First-principles data

compound  symmetry  method  remark  minimum optical phonon frequency ω<sub>min</sub> at the Γ point (imaginary modes negative) [1/cm]
Sn<sub>2</sub>Ge<sub>3</sub>C<sub>7</sub>  P3m1  SevenNet-0 (machine-learned potential)  doubtful: it relaxed to a cell whose proportions differ from the given one's by over 8%  26.20